With DFT (r2SCAN), we obtain for the Al_{Zn} defect in cubic ordered Cd0.75Zn0.25S (P-43m, #215) (substitution level 1/4) a calculated width of the largest electronic gap close to E_F of 1.736 eV and a calculated E_gap (HOMO-LUMO) of 0.000 eV. Calculations on the (001) face of monoclinic cadmium hafnate (C2/m, #12) (7.1 Å thick film) with DFT-LDA (remark: doubtful: it includes the strain energy of another functional's geometry) yield a γ_surf of 1.16 J/m^2. With RPBE, we obtain for the (110) face of B2 PdAl (4.4 Å thick film) a γ_surf of 1.07 J/m^2. Calculations on the neutral Nb_{Mo} defect (site 2 of 3) in orthorhombic NbMo3S8 (Pmm2, #25) (24-atom simulation cell, with respect to the elemental phases) with DFT (r2SCAN) (remark: doubtful: it includes the strain energy of another functional's geometry) yield a ΔE_f of -0.41 eV. Calculations on the (111) face of cubic argentous oxide (11.1 Å thick film) with DFT (PBE) yield a conduction band minimum below the vacuum level of 4.72 eV. Calculations on the (100) face of tetragonal ordered CdSe0.8Te0.2 (I-4m2, #119) (6.7 Å thick film) with DFT (PBE) yield a γ_surf of 0.27 J/m^2. With DFT (PBE), we obtain for the C_{N} defect (site 2 of 2) in beta-tin(IV) nitride (substitution level 1/16) a cell parameter a of 8.950 Å, a lattice constant c of 3.485 Å, a doped-site bond distance d_avg, averaged over the 3 nearest neighbours of 2.120 Å and a ΔV/V (per-atom volumes) of 0.752 %. With PET-OMat-S (machine-learned potential), we obtain for the (11-20) face of hexagonal NiPt (P-6m2, #187) (6.7 Å thick film) a γ_surf of 2.20 J/m^2. Calculations on tetragonal ordered Hf0.5Zr0.5N (I41/amd, #141) with DFT (r2SCAN) yield a density of states N(E) averaged over approximately E_F ± 0.4 eV of 0.300 states/eV per atom. Calculations on monoclinic GaAl2As3 (C2/m, #12) with WC yield a density of states N(E) averaged over approximately E_F ± 0.4 eV of 0.426 states/eV per atom. With EAM (force field), we obtain for TiAg3 (Pm-3m) an average volume per atom of 17.3 Å³ per atom. Calculations on the (0001) surface of TaGe2 (P6222) (9.0 Å film) with DFT (PBE) (remark: doubtful: it includes the strain energy of another functional's geometry) yield a γ_surf of 1.73 J/m^2. With DFT (r2SCAN), we obtain for the (100) face of ferroelectric orthorhombic hafnium dioxide (10.5 Å thick film) a conduction band minimum below the vacuum level of 2.81 eV. In the lab, HfO2 (phase not stated) shows an electron affinity of 2.5 eV. With PBE+D3, we obtain for tetragonal BiAsF10 (P4/m, #83) a conduction-band effective mass of 1.27 m₀. With DFT (PBEsol), we obtain for orthorhombic Cs2AgInBr3Cl3 (Fmm2, #42) a ρ of 4.582 g/cm3, an average nearest-neighbor distance of 2.832 Å, a cell parameter a of 10.43 Å, a unit-cell edge length b of 10.86 Å, a lattice constant c of 10.68 Å and a mean interatomic distance between chlorine and its 2 nearest neighbouring atoms of 2.607 Å. Calculations on the C_{P} defect (site 2 of 3) in a sheet of silicon phosphide (substitution level 1/18) with DFT (PBE) yield a cell parameter a of 3.514 Å, a unit-cell edge length b of 20.48 Å, a distance between the outermost atomic planes of 4.725 Å, a doped-site bond distance d_avg, averaged over the 3 nearest neighbours of 1.851 Å and a relative change in area per atom of -1.027 %.